DFT results

| formula | space group | case | functional | DOS within ~0.2 eV of EF [states/eV per atom] |
|---|---|---|---|---|
| Ca3Ni2Sn4 | C2/m | (010) surface, 6.8 Å film | BEEF-vdW | 0.642 |